Computed values

tetragonal Ga2ZnGeN4 (I-42m, No. 121); DFT-r2SCAN; lattice thermal conductivity in its best direction at 300 K by the Boltzmann equation in r2SCAN 88.61 W/(m K); rise in the lattice thermal conductivity in r2SCAN at 300 K with one isotope of each element 10.9 %
trigonal Sb3Te2 (0001) surface (P-3m1, No. 164); r2SCAN+rVV10; surface energy 0.21 J/m2
monoclinic Nb2Se (C2/m, No. 12); DFT-PBEsol; shear modulus 65 GPa; Young's modulus 168 GPa
orthorhombic Ru2Co5Si (Pbam, No. 55); DFT-r2SCAN; density 9.24 g/cm³; energy above competing phases 170 meV/atom; cohesive energy 5.11 eV/atom; states at Fermi level 0.60 per eV per atom
monoclinic Zn2Cd2SeS3 (C2, No. 5); r2SCAN+rVV10; bulk modulus 69 GPa
tetragonal Mg5Te4S (I-4m2, No. 119); DD-r2SCANH with spin-orbit coupling; excess of the least direct gap over the band gap by DD-r2SCANH 0.00 eV
orthorhombic Mn4Zr3Ge4 (013) surface (Immm, No. 71); DFT-r2SCAN; surface energy 1.74 J/m2
tetragonal Ti4N5 (001) surface (I4/m, No. 87); DFT-r2SCAN; work function 3.85 eV
Sm2Pt2O7 (Fd-3m); DFT-r2SCAN; volume 12.6 Å³/atom
tetragonal Zn4CsP3 (P4/mmm, No. 123); r2SCAN+rVV10; net magnetic moment 0.00 μB/atom
rhombohedral Zr2Mg (R-3m, No. 166); DFT-r2SCAN; volume 23.5 Å³/atom
thoreaulite (Ta2SnO6); DFT-r2SCAN; electronic permittivity by r2SCAN 5.63
tetragonal Bi4Sc5Te (I4/m, No. 87); DFT-r2SCAN; density 7.36 g/cm³; energy above competing phases 12 meV/atom; cohesive energy 4.09 eV/atom; states at Fermi level 0.30 per eV per atom
α-VIr (Cmmm); DFT-PBEsol; computed band gap 0.00 eV
orthorhombic In3Au3Sr (121) surface (Pmmn, No. 59); DFT-r2SCAN; work function 3.88 eV
V2MnB2 (P4/mbm); DFT-r2SCAN; computed band gap 0.00 eV